Task: estimate the r²SCAN+rVV10 result for a wurtzite-phase AlN (0001) layer between two grounded N-terminated WN (0001) contacts (film thickness 8 cation planes, NiAs-structured WN strained in-plane to match the film, atomically sharp interfaces, single-domain state) (remark: this method missed its lab check; an electrode reconstructed; sensitive to spin; includes any change in the interface's bonding).
Answer: change in the electron barrier on polarization switching (pointing away from the electrode minus toward it) -0.11 eV, change in the electron barrier on polarization switching (pointing away from the electrode minus toward it, scaled to a thick film) -0.11 eV and effective screening length -0.004 Å

Task: estimate the PBEsol (partly with r²SCAN force constants) + T-matrix and Boltzmann transport result for As on O's site in wurtzite BeO (P63mc) (charge -1, no free-carrier scattering, 1e20 defects/cm³, averaged over directions) (remark: the same calculation in r2SCAN missed its lab check on dopants that give free carriers; the defect's scattering is probably a little low; the change in the bonds probably reaches beyond the atoms calculated).
Answer: lattice thermal conductivity at 200 K 183 W/(m K), lattice thermal conductivity at 400 K 118 W/(m K) and lattice thermal conductivity at 600 K 87.8 W/(m K)

Task: estimate the r²SCAN+rVV10 result for a surface Si atom (bonded to 3 Si, and to Cl of the adsorbate; 0.3 Å below the adsorbate-free surface's top heavy atom) beside reacted SiCl4 (split into Cl3Si (on Si) and Cl (on Si)) on Si(100)-p(2×2) (clean, buckled dimers) (0.85 nm⁻² coverage) (remark: other products may be lower).
Answer: shortest bond length Si-Si 2.36 Å, longest bond length Si-Si 2.41 Å and bond length Si-Cl (to the adsorbate) 2.08 Å

Task: estimate the PBEsol ΔSCF on r²SCAN+rVV10 geometries result for a surface O atom (bonded to H and Si, and to Al of the adsorbate; 0.1 Å below the adsorbate-free surface's top heavy atom) beside the adsorbed product of the step O-AlMe2* + NH3 → O-AlMe(NH2)* + CH4 (earlier: AlMe3 monomer binds at O-H and loses Me as CH4) on α-cristobalite SiO2(101) slab with single (Q3) silanols at a coverage of 4.9 nm⁻² (0.61 nm⁻² coverage) (remark: its lab check passed, but had no case like this; the product may have lower forms).
Answer: core-level O 1s binding energy (from the vacuum level of the adsorbate-free surface, calibrated to one measured line) 539.97 eV and core-level O 1s binding-energy shift (relative to the substrate's own line) 2.03 eV

Task: estimate the harmonic transition-state theory on optB88-vdW//rev-vdW-DF2 result for the reaction Cu(acac)* + H* → Cu* + Hacac* on Cu(111) (Hacac: acetylacetone (enol), acac: acetylacetonate) (remark: the same calculation in rev-vdW-DF2 missed its lab check on barriers; the saddle is only one stage's, and another may be higher; DFT didn't follow the whole path).
Answer: log10 of the forward rate constant in s⁻¹ (200 °C, per site at unit coverages) 2.5, log10 of the forward rate constant in s⁻¹ (300 °C, per site at unit coverages) 4.5, log10 of the forward rate constant in s⁻¹ (400 °C, per site at unit coverages) 5.8 and log10 of the backward rate constant in s⁻¹ (300 °C, per site at unit coverages) 8.1

Q: What does rev-vdW-DF2 give for the reaction 4 Mo(s) + N2H4(g) → 2 Mo2N(s) + 2 H2(g) (remark: not checked against measurements)?
A: The electronic reaction energy is -2.49 eV, the reaction free energy with each gas at 1 bar (200 °C) is -3.43 eV, the reaction free energy with each gas at 1 bar (300 °C) is -3.52 eV and the reaction free energy with each gas at 1 bar (400 °C) is -3.62 eV.

Q: What does r²SCAN give for wurtzite AlN with Y on 16.7% of the cation sites (stress-free, one quasi-random Al40Y8N48 cell) (remark: not checked against measurements)?
A: The lattice constant a is 3.228 Å and the lattice constant c is 5.084 Å.

Q: What does ωB97M-V//ωB97X-D3(BJ) give for the gas-phase dissociation Hf(EtCp)(NMe2)3⁺ → Hf(NMe2)3⁺ + EtCp (remark: not checked against measurements)?
A: The dissociation energy at 0 K is 3.00 eV.

Q: What does harmonic transition-state theory on optB88-vdW//rev-vdW-DF2 give for the reaction ScI* + H* → Sc* + HI* on Al/Sc-terminated Al3Sc(111) (remark: the same calculation in rev-vdW-DF2 missed its lab check on barriers; no saddle, and the path may rise further)?
A: The log10 of the forward rate constant in s⁻¹ (200 °C, per site at unit coverages) is -15.1, the log10 of the forward rate constant in s⁻¹ (300 °C, per site at unit coverages) is -9.9 and the log10 of the forward rate constant in s⁻¹ (400 °C, per site at unit coverages) is -6.3.

Task: estimate the scalar-relativistic r²SCAN result for an isolated Sc⁰–Br⁰ atom pair (state: lowest found, ratio: interaction energy / unscreened nuclear repulsion energy) (remark: not checked against measurements).
Answer: screening function (1.2 Å apart) 0.00614, screening function (1.3 Å apart) 0.00449, screening function (1.4 Å apart) 0.00310, screening function (1.5 Å apart) 0.00203, screening function (1.6 Å apart) 0.00122 and screening function (1.8 Å apart) 0.000127

Task: estimate the r²SCAN+rVV10 result for HBr adsorbed on W(110)-(2×1)-O with 0.5 ML O in threefold hollows (molecularly adsorbed at 0.88 per nm²) (remark: at best metastable, as a reacted form is lower in r2SCAN+rVV10).
Answer: shortest bond from adsorbate Br to surface W 3.17 Å, shortest hydrogen bond (Br-H···O, from the adsorbate's H to the acceptor) 2.19 Å and largest change in Br-H bond length on adsorption 0.016 Å

Q: What does rev-vdW-DF2 give for Ti(0001) with one Ti atom 4.5 Å below the surface replaced by Mo (remark: this method missed its lab check on pure metals; magnetic, but relaxed without spin; run without spin, though it may be magnetic)?
A: The substitution energy (Mo taken from solid Mo, Ti returned to solid Ti) is 0.42 eV.

Task: estimate the r²SCAN+rVV10 result for ruthenium at an interstitial site in AsGeSe (#52).
Answer: distance from the Ru atom to its nearest neighbour, As (charge +2) 2.27 Å, distance from the Ru atom to its nearest neighbour, As (charge +1) 2.27 Å, distance from the Ru atom to its nearest neighbour, As (charge 0) 2.27 Å, distance from the Ru atom to its nearest neighbour, As (charge -1) 2.29 Å and distance from the Ru atom to its nearest neighbour, Ge (charge -3) 2.43 Å

Q: What does ωB97M-V//r²SCAN+rVV10 give for W(CO)6/hydroxylated α-Al2O3(0001), bridging OH density 15.3 nm⁻² (molecularly adsorbed at 0.73 per nm²) (remark: not checked against measurements)?
A: The adsorption energy (negative if bound) is -0.48 eV.

Q: What does CCSD(T)//ωB97X-D3(BJ) give for bond scission in a free Al(SiH3)Cl molecule to form AlCl and SiH3 (remark: not checked against measurements)?
A: The bond dissociation energy at 0 K is 0.98 eV.

Q: What does rev-vdW-DF2 give for HfCp(NMe2)3 adsorbed on bare RuAl(110) (coverage 1.00 per nm², reacted: split into HfC11H22N3 (on Al and Ru) and H (on Ru), 4 Hf-C and 1 C-H bonds opened) (remark: the same calculation in r2SCAN+rVV10 missed its lab check; other products may be lower)?
A: The reactive adsorption energy from the gas (negative if exothermic) is -2.84 eV.